Simulation summary

crystal  symmetry  system  functional  remark  surface energy [J/m2]
Cu2SiTe2Se  Cmc21, orthorhombic  (100) face  r2SCAN  -  0.2
ordered In0.5Ga0.5Bi  P-4m2, tetragonal  (001) face  r2SCAN+rVV10  -  0.3
VO2  C2, monoclinic  (100) face  r2SCAN  -  0.8
MgNiP2O7  C2, monoclinic  (010) face  r2SCAN+U  -  1.0
HoAsO4  I41/a  (001) surface  r2SCAN+rVV10  -  1.2
Hf2TaGe2  P4/mbm, tetragonal  (221) face  r2SCAN  -  2.1
Na2HgPb  Cmcm, orthorhombic  (021) face  r2SCAN+rVV10  -  0.5
RbKTe  P4/nmm, tetragonal  (103) face  r2SCAN+rVV10  -  0.3
NbSn  P63/mmc, hexagonal  (20-21) face  r2SCAN  perhaps lowered by a distortion  0.9
Y8C3N  R-3m, rhombohedral  (01-15) face  r2SCAN  -  1.0
YPt5Al2  I4/mmm, tetragonal  (001) face  r2SCAN  -  1.7
Na6CaBr8  Fm-3m, cubic  (210) face  r2SCAN  -  0.3
TaW3  Immm, orthorhombic  (001) face  r2SCAN  -  3.4
DyMnFe  Imma, orthorhombic  (011) face  r2SCAN  -  1.5
Fe21Al2B6  Fm-3m  (111) surface  r2SCAN  -  2.4
Sr3Cu4Zn4  Immm, orthorhombic  (510) face  r2SCAN  -  0.8